crystal  symmetry  case  method  remark  specific surface energy [J m⁻²]
FeCoSi  Pnma  (101) surface  DFT-r2SCAN  -  1.84
Mg3Zn3Ga8  Immm, #71  (130) surface  DFT-r2SCAN  -  0.63
Bi4SiSe7  P-3m1, #164  (10-14) surface  r2SCAN+D4  -  0.38
ErMn2Ge2  I4/mmm  (001) surface  r2SCAN+rVV10  -  1.46
Ti3Tc  Immm, #71  (015) surface  DFT-r2SCAN  -  2.40
In2Ga4O9  P-3c1, #165  (10-13) surface  DFT-PBEsol  -  1.34
SrAu2Se2  I41/amd, #141  (100) surface  DFT-r2SCAN  -  0.39
Mg2Pb2As3P  C2  (001) surface  r2SCAN+rVV10  may be polar  0.70